Calculated properties

## MnFeCo$_{3}$Ni$_{3}$ (P4mm, #99)
SevenNet-l3i5 (machine-learned potential) results
frequency of the lowest Γ-point optical mode (negative values denote imaginary frequencies): 131.4 1/cm

## GaAlSb$_{2}$ (P3m1, #156), -1% biaxial strain in the (10-10) plane
DFT-PBEsol results
frequency of the lowest Γ-point optical mode (negative values denote imaginary frequencies): 29.95 1/cm

## Ti$_{2}$IrPdSi$_{4}$ (Pm, #6)
PET-OMat-S (machine-learned potential) results
frequency of the lowest Γ-point optical mode (negative values denote imaginary frequencies): 72.44 1/cm

## YGaN$_{2}$ (R$\bar{3}$m, #166)
DFT-PBEsol results
frequency of the lowest Γ-point optical mode (negative values denote imaginary frequencies): 90.51 1/cm
average ε$_{∞}$: 9.047
direction-averaged n(0): 3.008

## HfTa2NbN4 (P2/m)
MACE-MPA-0 (machine-learned potential) results
frequency of the lowest Γ-point optical mode (negative values denote imaginary frequencies): -130.3 1/cm

## Li$_{2}$GeO$_{3}$ (Cmc2$_{1}$, #36), -0.5% biaxial strain in the (010) plane
DFT-PBE results
frequency of the lowest Γ-point optical mode (negative values denote imaginary frequencies): 150.2 1/cm

## Zr$_{2}$MoN$_{3}$ (Immm, #71)
MACE-MPA-0 (machine-learned potential) results
frequency of the lowest Γ-point optical mode (negative values denote imaginary frequencies): -92.42 1/cm

## PbIn2O4 (Ama2)
MACE-MPA-0 (machine-learned potential) results
frequency of the lowest Γ-point optical mode (negative values denote imaginary frequencies): 15.03 1/cm